First-principles data

PBEsol gives CdZrO₃ (space group No. 161) a lattice constant a of 5.552 Å and a lattice constant c of 14.50 Å.